Computed values

Calculations on triclinic IrBe$_8$Cd$_{31}$Te$_{40}$ (space group No. 1) with r2SCAN+rVV10 yield a shear modulus of 17 GPa and a Young's modulus of 46 GPa.